DFT results

* bixbyite indium oxide, O interstitial adjacent to substitutional Zr on the In site (O_i–Zr_In), charge 0, spin 1/2, on the In site with 6 O at a mean 2.19 Å, about C1 symmetry, nucleus: In with 6 O at 2.10 to 2.23 Å, 2.1 Å from the atom with the most spin: HSE06 hybrid DFT (remark: this charge is never the stable one) quadrupolar coupling constant CQ of ¹¹⁵In 188 MHz, EFG asymmetry parameter η 0.33, Voronoi spin population of the atom -0.006 electrons, atomic s spin population ρs (PAW sphere) -0.003 electrons, l = 1 component of the spin population in the atom's PAW sphere -0.004 electrons
* m-hafnium oxide, substitutional Ta on the Hf site adjacent to substitutional In on the Hf site (TaHf–InHf), charge -1, spin 1/2, about C1 symmetry, nucleus: In with 7 O at 2.11 to 2.41 Å, part of the defect, 3.27 Å from the atom with the most spin: PBEsol on HSE06 geometries quadrupolar coupling constant CQ of ¹¹⁵In 77.3 MHz, Voronoi spin population of the atom 0.011 electrons
* monoclinic IGZO (P2/m), substitutional Ir on the Ga site (IrGa), Ga and Zn ordered in rows, charge 0, spin 1, about Cs symmetry, nucleus: In with 6 O at 2.16 to 2.25 Å, 3.72 Å from the atom with the most spin: r2SCAN on HSE06 geometries quadrupolar coupling constant CQ of ¹¹⁵In 198 MHz, Voronoi spin population of the atom 0.001 electrons